DFT results

| compound | space group | case | functional | volume [Å³/atom] |
|---|---|---|---|---|
| IrO6Sc2 | P321 | - | DFT (r2SCAN) | 11.7 |
| CuPtO2 | Pmna | - | DFT (r2SCAN) | 11.8 |
| AgC2O2 | P21/c | - | r2SCAN+rVV10 | 11.8 |
| Ho10SbTe11 | P-1 | no spin | r2SCAN+rVV10 | 30.4 |
| AlCdInTe4 | I-4 | - | r2SCAN+rVV10 | 33.7 |
| F7GaLi4 | P-1 | - | r2SCAN+rVV10 | 9.9 |
| AsGePt2Y4 | Pm | - | DFT (r2SCAN) | 22.8 |
| RbS3SiTl | C2/m | - | hybrid DFT (HSE06) | 30.0 |